[PET-OMat-S (machine-learned potential)] Co₃CuNi₄ (space group No. 8): bulk modulus B = 189 GPa